Computed values

Q: What does PBEsol give for KZr2N3 (space group I4/mmm, No. 139)?
A: The net magnetic moment μ is 0.00 μ_B/atom.

Task: estimate the r2SCAN+rVV10 result for TlAg2InS4 (space group I-4, No. 82).
Answer: net magnetic moment μ 0.00 μ_B/atom

Task: estimate the r2SCAN+rVV10 result for Sm5Ag2Sb (space group I4/mcm, No. 140) (remark: 4f moments left out).
Answer: net magnetic moment μ 0.00 μ_B/atom

Task: estimate the r2SCAN result for ZnIn6Al2SnN10 (space group P1, No. 1).
Answer: net magnetic moment μ 0.00 μ_B/atom